{"formula": "elementary step Ti(CH3)2* + * → Ti(CH3)* + CH3* on Al-terminated Al3Ti(110)", "xc": "r²SCAN+rVV10//rev-vdW-DF2", "remark": "this method puts whole depositions too far uphill", "energy of reaction with all species adsorbed separately [eV]": 0.63}